Simulation summary

the aqueous cleavage of the Si-N bond of Si(NHSiH3)F2-NHSiH3 (a cluster model of silicon nitride) by HF2⁻ with NH4⁺, 3 further explicit waters, etchant at 1 mol/L, its parts already together, associative path; r²SCAN-D4/SMD//B3LYP-D4 (remark: this method missed its lab check); Gibbs energy of the third intermediate relative to the separated reactants (adduct, 25 °C): -37.2 kJ/mol; Gibbs energy of the fourth intermediate relative to the separated reactants (adduct, 25 °C): -37.1 kJ/mol; Gibbs energy of the fourth transition state relative to the separated reactants (Si-N breaks, 25 °C): -22.5 kJ/mol; Gibbs energy of the product complex relative to the separated reactants (25 °C): -50.0 kJ/mol
reaction H2O2* → 2 OH* on Rh(111) precovered with 1.3 hfac per nm², 1.57 nm² cell, hfac: hexafluoroacetylacetonate; RPBE//rev-vdW-DF2 (remark: an adsorbed state may be short-lived; the saddle is mainly another motion than the bond's breaking); activation barrier from the adsorbed reactant: 0.12 eV
glassy ZnSnO3, reaction Zn-O + H2 → Zn-H + H-O of one molecule with one Zn-O bond, one representative site: d(Zn–O) = 2.06 Å, attacked Zn neighbors 5 O, leaving O neighbors 2 Sn + 2 Zn, ∠Zn–O–X = 104°, 109°, 110° from this bond; r²SCAN+rVV10 (remark: this method missed its lab check on reaction energies; a learned potential made the glass; the search is unsure in glasses with a metal; reducing the cations instead may be far more favourable; the attacked bond doesn't fully break); free energy of reaction (each gas at 1 bar, 25 °C): 1.85 eV; free energy of reaction (each gas at 1 bar, 400 °C): 2.35 eV; free energy of reaction (each gas at 1 bar, 900 °C): 3.02 eV
InN (000-1) face covered with adsorbed hydrogen, reaction In(CH3)3(g) + H* → In(CH3)2* + CH4(g) (exchange with a surface group; the molecule's C atom bonds to the surface group's H atom, and the rest of the molecule stays on the surface) at a surface N atom, 0.75 ML H coverage, 1.30 nm² surface cell; r²SCAN+rVV10 (remark: not checked against measurements); adsorption energy before reaction (negative if bound): -1.84 eV; reaction energy (from the separated reactants to the separated products): -1.24 eV; reaction energy (from the separated reactants to the adsorbed products, before desorption): -0.97 eV
Al2O3 on arsenic-terminated (001) GaAs, Al atom (bonded to 4 O at 1.79 to 1.91 Å and 1 Cl at 2.32 Å; bonded to the added Cl; 2.1 Å into the amorphous Al2O3 from the interface) at an As dangling bond (backed by two Ga) with added Cl (charge 0; 0.5 Å into the GaAs from the interface) in a stack; PBEsol ΔSCF on HSE06 geometries (remark: atoms' shifts narrowly missed their lab check; one small model of the interface; the passivant doesn't stay bonded at the defect; the defect has rebonded away from its first site; the frozen core made Al's shifts 12% off in test molecules); core-level Al 2p binding-energy shift (relative to the same atom without the defect): -0.21 eV; initial-state part of the Al 2p shift (relative to the same atom without the defect): -0.11 eV; final-state (screening) part of the Al 2p shift (relative to the same atom without the defect): -0.10 eV
(10-10) α-quartz SiO2 bearing 7.6 vicinal OH groups per nm², etch step (*O)SiF3 + HF(g) → *OH + SiF4(g) (HF breaking the last Si-O back bond, with a neighbouring group of the surface as the proton's relay; once the site has reacted with 2 HF), cell area 1.31 nm²; rev-vdW-DF2//r²SCAN+rVV10 (remark: not checked against measurements); adsorption energy before reaction (negative if bound): -0.57 eV; reaction energy (from the separated reactants to the separated products, at the best site found): -0.32 eV
bond cleavage in CH3OH* yielding CH3O* and H* on the (10-15) facet of Ru after preadsorption of 1.8 C5H4Et per nm², supercell area of 1.69 nm²; optB88-vdW//rev-vdW-DF2 (remark: not checked against measurements); reaction energy (each species adsorbed separately): -0.98 eV
m-HfO2, Sc_Hf-Cu_i complex, charge -1, spin 1/2, about C1 symmetry, nucleus: O with 4 Hf at 2.12 to 2.30 Å, 2.9 Å from the atom with the most spin; HSE06 (remark: this charge is never the stable one); net p spin on the atom (in its PAW sphere): 0.031 electrons
GaN (space group P63mc), recoiling N atom, wurtzite structure, bonded to 4 Ga, 192-atom cell at 0 K, kicked along [0.45 -1 0.55 0.56], 32° from pointing at a bonded neighbour, on a line that passes 1.0 Å from the Ga atom 1.6 Å ahead, one trajectory after a recoil of 15.7 eV; RPBE on r²SCAN geometries (remark: not checked against measurements); energy stored in the relaxed damage: 6.96 eV
Ni(PF3)* → Ni* + PF3* on the Al-terminated (100) surface of NiAl; r²SCAN+rVV10//rev-vdW-DF2 (remark: this method puts whole depositions too far uphill); reaction energy (each species adsorbed separately): -0.32 eV
Si-rich a-SiN:H with 13 at.% H (Si52N56H16 model), one NH3 molecule, energetically preferred site in one glass model, centered 1.93 Å from the nearest atom of the unperturbed network, closest approach N–H at 1.88 Å; PBE0-D3(BJ) on r²SCAN+rVV10 geometries (remark: not checked against measurements; the glass is a bond-switching model; for the intact gas, which may also react with the glass); solution energy (from the free gas, negative if bound): -0.65 eV
H_ad–Ni_W complex, free-standing 2H-phase WSe2 single layer; r²SCAN+rVV10 (remark: such values missed their lab check); transition level above valence band (+1/0): 0.26 eV; transition level below conduction band (+1/0): 1.45 eV; transition level relative to the vacuum level (+1/0): -5.09 eV; transition level above valence band (0/-1): 1.06 eV; transition level below conduction band (0/-1): 0.64 eV; transition level relative to the vacuum level (0/-1): -4.28 eV
ZrO2 in the polar orthorhombic Pca2_1 phase, (101) film, +3% biaxial strain, homogeneous switching via the tetragonal phase; GGA-PBEsol (remark: not checked against measurements; the tetragonal structure is distorted); switching barrier: 7.7 meV per formula unit; spontaneous polarization (half the charge switched along c): 42.7 μC/cm²
first transition state in the aqueous cleavage of the Si-O bond of Si(OH)2-O in the ring Si(OH)2O(SiH2O)3 (a cluster model of SiO2) by two HF, 3 further explicit waters, etchant at 1 mol/L, its parts already together, associative path; at this point: Si-F forms; ωB97M-V/SMD//B3LYP-D4; Si-O Wiberg bond order (bond to the leaving group): 0.71; intrinsic atomic orbital charge on the central Si: 1.91 e; intrinsic atomic orbital charge on the leaving O: -1.01 e; Si-F Wiberg bond order (forming bond): 0.22
bare GaAs (110) substrate, N atom (bonded to 2 C and Ti; one of 2 alike) of intact adsorbed Ti(NMe2)4, adsorption density 0.74 nm⁻²; HSE06 ΔSCF on r²SCAN+rVV10 geometries (remark: not checked against measurements); core-level N 1s binding-energy shift (relative to N bonded to 2 C and Ti in gaseous Ti(NMe2)4): 0.46 eV
AlN (P63mc) with Se on 2.78% of the N sites (1.3×10²¹ cm⁻³), periodic array of neutral dopants, at the undoped r2SCAN lattice, site symmetry m, no spin-orbit coupling; LAK on r²SCAN geometries (remark: not checked against measurements; other states lie between the host-like edges); calculated change in the band gap on doping (between the host-like band edges): -0.043 eV
MoO2Cl2 on hexagonal La2O3(0001) after fluorination, bearing 15.0 F per square nanometre, undissociated, 0.83 molecules/nm²; r²SCAN+rVV10 (remark: one of several forms of this termination; the surface is metastable, as it has a lower form); net Bader charge on the adsorbate: 0.03 e; vacuum level shift on adsorption: 0.09 eV
*NH3 + *I → *NH2 + *HI on Mo(111); RPBE//rev-vdW-DF2 (remark: the barrier may be too low, as DFT didn't follow the whole path; the saddle is mainly another motion than the bond's breaking); activation barrier from the separately adsorbed reactants: 2.38 eV
reaction Ir(acac)3* → Ir(CH3C(O)CC(CH3)O)(acac)2* + H* on Ir(211) precovered with 1.1 acac per nm², 1.82 nm² cell, acac: acetylacetonate; rev-vdW-DF2 (remark: this method missed its lab check on clean surfaces' barriers); activation barrier from the adsorbed reactant: 0.97 eV; energy of the transition state less that on the clean surface, both relative to the gas: 0.90 eV
Ni atom inserted into amorphous SiBCN containing 8% H, in charge state 0, mean value across supercells; HSE06 on r²SCAN geometries (remark: not checked against measurements; the glass is a bond-switching model; the guest binds to a flaw of the glass in some cells; a lower path may be missing); barrier to migrate 10 Å from its lowest site: 2.86 eV
IrCl(CO)3 adsorbed on Si-terminated IrSi(011) (axes b < a < c) precovered with 3.8 N(CH3)2 per nm², supercell area of 1.57 nm²; rev-vdW-DF2 (remark: this method missed its lab check on clean surfaces; it may split as it lands; an adsorbed state may be short-lived; it binds differently on the clean surface); change in adsorption energy from the clean surface (positive if weaker): 0.67 eV
a-InGaZnO (In:Ga:Zn = 1:4:1), O atom (bonded to 3 Ga at 1.81 to 2.04 Å), non-defective cell, melt-quench realization 7; LAK on r²SCAN geometries (remark: such values missed their lab check; a learned potential made the glass); quadrupole coupling C_Q of ¹⁷O: -4.77 MHz
amorphous InGaZnO4, O atom (of a hydroxyl; neighbours In at 2.10 Å (which has 6 O), In at 2.14 Å (5 O); H at 0.995 Å; 1.0 Å from the defect) at interstitial H (charge +1; as a hydroxyl; nearest metals Zn at 2.6 Å, In at 2.6 Å, Ga at 2.6 Å, In at 2.7 Å and Zn at 2.8 Å); r²SCAN (remark: such values missed their lab check; a learned potential made the glass; includes a lasting rearrangement of the glass); quadrupole coupling C_Q of ¹⁷O: 6.19 MHz; field-gradient asymmetry η: 0.43
amorphous In-Ga mixed oxide with a molar In-to-Ga ratio of 2:1, O atom (neighbours Ga at 1.86 Å (which has 4 O), In at 2.25 Å (5 O), In at 2.35 Å (6 O), In at 2.41 Å (6 O); 2.4 Å from the defect) at an O vacancy (charge 0; the missing O was bonded to 1 In and 2 Ga; nearest metals Ga at 1.7 Å, Ga at 2.0 Å, In at 2.4 Å, In at 2.9 Å and Ga at 3.7 Å); r²SCAN with half a core hole (remark: such values missed their lab check; a learned potential made the glass; it may ionize in a larger cell); shift of the onset of the O K-edge absorption (relative to the same atom without the defect): -0.44 eV; shift of the centroid of the O K-edge absorption (relative to the same atom without the defect): -0.37 eV